DFT results

When orthorhombic Zr2PbSrO6 (Pmm2) is calculated with DFT-PBEsol (remark: doubtful: it includes the strain energy of another functional's geometry), the energy of formation is -3.04 eV/atom.
When tetragonal NiCo2Fe2 (I4mm) is calculated with DFT-PBE (remark: doubtful: it includes the strain energy of another functional's geometry), the energy of formation is 0.06 eV/atom.
We ran DFT-r2SCAN on orthorhombic V2TiWO8 (Cmmm) (remark: doubtful: it includes the strain energy of another functional's geometry) and found that its energy of formation is -2.71 eV/atom.
We ran PBE+D3 on monoclinic AlGaO3 (Cm) (remark: doubtful: it includes the strain energy of another functional's geometry) and found that its energy of formation is -2.42 eV/atom.
When Li2CdSnPb2 (R3m) is calculated with DFT-PBEsol, the energy of formation is -0.16 eV/atom.
When monoclinic AlIn7P7As (Pm) is calculated with DFT-PBEsol, the energy of formation is -0.24 eV/atom.
When AuAg9InBi (Pm) is calculated with DFT-PBEsol, the energy of formation is -0.01 eV/atom.
When cubic AgLiO (F-43m) is calculated with DFT-PBEsol (remark: doubtful: it includes the strain energy of another functional's geometry), the energy of formation is -0.67 eV/atom.